Calculated properties

| Crystal | System | Method | Remark | Result |
|---|---|---|---|---|
| isolated slab with 6 metal-atom layers built from bulk P21/c Hf$_{0.5}$Zr$_{0.5}$O$_2$ in the (-111) orientation | Hf and Zr in alternate planes, bare, doped with 2 N for O and 1 O vacancy per 44 Å² cell, dopants in the outermost cation layer | r²SCAN+rVV10 | not checked against measurements | mean number of cations bound to N 4; mean distance from N to its bonded neighbours 2.125 angstrom; mean Bader charge q$_B$ of nitrogen -1.67 e; smallest nitrogen–nitrogen spacing 3.69 angstrom; shortest N–V_O distance 3.04 angstrom; mean change in the vectors of bonds distant from the dopant sites 0.01 angstrom |
| free-standing (101) slab of tetragonal (P42/nmc) HfO$_2$ with 6 cation layers | indexed on a 3.6 × 3.6 × 5.2 Å cell, bare, doped with 2 N for O and 1 O vacancy per 45 Å² cell, dopants in the outermost cation layer | r²SCAN+rVV10 | not checked against measurements; the doped film is only metastable | mean number of cations bound to N 3.5; mean distance from N to its bonded neighbours 2.120 angstrom; mean Bader charge q$_B$ of nitrogen -1.68 e; shortest distance from O vacancy to N 3.31 Å; smallest nitrogen–nitrogen spacing 2.75 angstrom; mean change in the vectors of bonds distant from the dopant sites 0.01 angstrom |